Simulation summary

Ag1 Pd1 Si2 Sr1(100) surface (space group I-4m2), 8.7 Å thick
functional: vdW-DF3-opt2
remark: doubtful: it includes the strain energy of another functional's geometry
specific surface energy: 1.16 J m-2

Au2 Co1 La5(010) surface (space group Pbam), 6.2 Å thick
functional: PBEsol
specific surface energy: 0.98 J m-2

BaBePH (space group P3m1), (11-20) surface, 9.9 Å film
functional: r2SCAN+D4
specific surface energy: 0.66 J m-2

Mo1 O4 Sr1(100) surface (space group Cmcm), 11.4 Å thick
functional: HSE12
remark: doubtful: it includes the strain energy of another functional's geometry
specific surface energy: 0.23 J m-2

Au2Ga5 (space group C2/c), (001) surface, 4.9 Å film
functional: PBEsol
specific surface energy: 0.67 J m-2

Co1 Sn4(110) surface (space group I41/acd), 8.7 Å thick
functional: HSE06
remark: doubtful: it includes the strain energy of another functional's geometry
specific surface energy: 0.70 J m-2

Ti1 W3(110) surface (space group Fm-3m), 8.9 Å thick
functional: PBEsol
specific surface energy: 3.11 J m-2

In1 Mo3 S3(0001) surface (space group P63/m), 8.8 Å thick
functional: PET-MAD-S 1.6 (machine-learned potential)
specific surface energy: 1.10 J m-2

As1 S1 Sc1(100) surface (space group P4/nmm), 7.3 Å thick
functional: r2SCAN+D3(BJ)-ATM
specific surface energy: 0.82 J m-2

Pt2 Rh2 Ti3(001) surface (space group C2/m), 18.8 Å thick
functional: HSE06
remark: doubtful: it includes the strain energy of another functional's geometry
specific surface energy: 2.07 J m-2

UIrSi3 (space group I4mm), (100) surface, 4.1 Å film
functional: PBEsol
specific surface energy: 1.62 J m-2

Ta2Fe3Co (space group P63/mmc), (10-10) surface, 4.1 Å film
functional: PBEsol
specific surface energy: 3.37 J m-2